We ran HSE06 hybrid DFT on orthorhombic Au2Rb2SeTe in Amm2 and found that its cell volume per atom is 38 Å3/atom.